Computed values

Task: estimate the PET-OMat-S (machine-learned potential) result for a C-for-N substitution (C_N) (next to 6 Sc) in ZrSc3N4 (space group Pm-3m) (1 in 16).
Answer: substitution energy E_sub 2.9 eV

Q: What does MACE-MPA-0 (machine-learned potential) give for a Bi-for-Te substitution (Bi_Te) (site 4 of 4) in Pb7SSe2Te4 (space group P1) (1 in 8)?
A: The substitution energy E_sub is 1.3 eV.